crystal & theory & bulk modulus [GPa] \\
\hline
chalcopyrite CdSiAs$_2$ & r2SCAN & 68 \\